With DFT-PBEsol, we obtain for the band of the O-H stretch of weakly hydrogen-bonded OH bonded to Si (one mode per cell) at the reacting site before the step Hf-O-H* + ZnEt2 → Hf-O-ZnEt* + C2H6 (earlier: HfCl4 binds at O-H and loses Cl as HCl, then H2O replaces the grafted group's Cl with OH, releasing HCl (three times)) on α-cristobalite SiO2(101) surface with 4.9 single silanol groups per nm² (1.6 nm² cell) (remark: not checked against measurements; rough, from few k-points) an infrared band strength per cell, summed over the two in-plane axes of 350 km/mol.